First-principles data

Within r2SCAN meta-GGA, Pt at the Σ13 (431)[-111] symmetric tilt grain boundary in bcc Mo (substituting on the most compressed Mo site, one solute atom per 1.01 nm²) (remark: this method missed its lab check) is found to have a solute segregation energy, referenced to a substitutional site in bulk Mo (negative values favour segregation) of -1.05 eV.